rhombohedral As₂Te₂Se in #166 (temperature: 600, bands: hse06, carriers: electrons, doping: 19) was studied in AMSET without the carriers' screening of phonons (r²SCAN's bands fitted to HSE06's, with spin-orbit coupling), where its relative contribution of polar optical phonons to electron scattering in the pure crystal at 600 K equals 89 %, its intrinsic electron–polar-phonon scattering rate at 600 K equals 48.5 per ps and its S (AMSET, ne = 10¹⁹ cm⁻³, T = 600 K) equals -227 μV K⁻¹.
Within r²SCAN, inverse spinel magnesium orthostannate in #74 is found to have a computed Eg of 3.46 eV.
Within r²SCAN, orthorhombic TaTiNdO₆ in #33 (remark: 4f moments left out) is found to have a magnetic moment per atom of 0.00 μB per atom.
tetragonal InFeLi₂O₄ in #119 was studied in r²SCAN+U, where its bulk modulus K equals 124 GPa.
Within r²SCAN, hexagonal GaV₃B₈ in #191 is found to have a D_calc of 5.09 g/cm^3, a cohesion energy of 5.99 eV atom⁻¹ and a DOS at the Fermi level of 0.338 per eV per atom.
Within r²SCAN, monoclinic Nb₃BiO₉(010) in #7 is found to have an ionisation energy of 7.51 eV.
tetragonal AlZnCdCuTe₄ in #82 was studied in full matrix elements in PBEsol, on HSE06's bands, where its electron mobility μe (full matrix elements) equals 1400 cm² V⁻¹ s⁻¹.
Within HSE, orthorhombic InTlCs₄Sb₄ in #62 is found to have a computed Eg of 1.27 eV.
rhombohedral BeScCF in #166 (temperature: 300) was studied in r²SCAN+rVV10, where its c-axis phonon thermal conductivity κph at room temperature (Boltzmann transport equation, r²SCAN meta-GGA) equals 4.15 W m⁻¹ K⁻¹.
Within strained cells' stresses (r²SCAN+rVV10), orthorhombic AlNaAs₄ in #62 (temperature: 600, bands: hse06, carriers: electrons, doping: 19) is found to have a longitudinal elastic constant cl (input to AMSET) of 69 GPa.
Within r²SCAN, Rb2Na2Se in R-3m is found to have a volume per atom of 44.8 Å3/atom.
Within r²SCAN, rhombohedral ZrHfCN in #160 is found to have a volume per atom of 12.3 Å3/atom.